- tetragonal Mg-In-Zn compound Mg5InZn in P4/mmm, #123: SevenNet-0 (machine-learned potential) shear modulus (VRH average) 11.07 GPa, Young's modulus E in the Hill approximation 30.27 GPa, single-crystal elastic constant C11 53.44 GPa, single-crystal elastic constant C12 30.26 GPa, single-crystal elastic constant C13 30.92 GPa, single-crystal elastic constant C33 49.86 GPa
- CaYZn in I4mm: DFT (PBEsol) single-crystal elastic constant C13 25.17 GPa, single-crystal elastic constant C33 59.24 GPa, single-crystal elastic constant C44 25.65 GPa, direction-averaged Drude plasma frequency 2.595 eV, intraband plasma frequency ω_p (E ∥ ab) 2.760 eV, free-carrier plasma energy in the c direction 2.228 eV
- MgHfPtZn in F-43m: DFT-LDA lowest zone-center optical phonon frequency (negative if imaginary) 111.4 cm-1
- KZn2BO3Cl2 in R32, +0.75% biaxial strain in the (0001) plane: DFT (PBEsol) (remark: without LO-TO splitting) highest Γ-point phonon frequency 1244 cm-1
- monoclinic calcium lead gallium oxide (CaPbGa2O5) in Cm, #8: DFT (r2SCAN) E_form -2.09 eV atom⁻¹
- tetragonal Mg-Al compound MgAl in P4/mmm, #123: LDA+SOC average DOS within approximately ±0.2 eV of the Fermi level 0.401 states/eV per atom
- cubic Sn-Pd-Cu compound SnPd2Cu in Fm-3m, #225: MS0 average DOS within approximately ±0.2 eV of the Fermi level 0.369 states/eV per atom, mean Fermi velocity ⟨v_F⟩ 9.544 10⁵ m/s
- tetragonal lanthanum zinc silicide (LaZnSi) in I4_1md, #109: SevenNet-l3i5 (machine-learned potential) average volume per atom 22.5 Å3/atom
- Hf3Ru2Pt in P4/mmm: hybrid DFT (HSE06) average DOS within approximately ±0.2 eV of the Fermi level 0.469 states/eV per atom
- cubic lithium magnesium mercury antimonide (LiMgHgSb) in F-43m, #216: WC lowest zone-center optical phonon frequency (negative if imaginary) 75.24 cm-1
- tetragonal MgTe (magnesium telluride) in P4_2/mnm, #136, at 1 gigapascals: sX-LDA calculated VBM–CBM gap 2.76 eV [experimental value: MgTe (phase not stated) at ambient pressure: band gap = 3.6 eV]
- Mg3Zn5S7Se in P3m1: PET-MAD-S 1.6 (machine-learned potential) bulk modulus B_0 66 GPa
- monoclinic CsLiSnBr4Cl2 in C2, #5: rev-vdW-DF2 maximum phonon frequency at Γ (simulation cell) 301.4 cm-1, energy of mixing ΔE_mix (reference states: CsLiSnCl6 and CsLiSnBr6, both in space group P312) -2.082 meV per atom
- monoclinic Pt3S2Se4 in Cm, #8: r2SCAN+D3(BJ) average distance between S and its 3 nearest neighbours 2.418 Å
- orthorhombic Co-Pt-Cu compound CoPtCu in Imm2, #44: DFT (PBEsol) (remark: without LO-TO splitting) highest Γ-point phonon frequency 235 cm-1
- trigonal PbZrP2O8 in P-3m1, #164: hybrid DFT (HSE06) lowest zone-center optical phonon frequency (negative if imaginary) -75.03 cm-1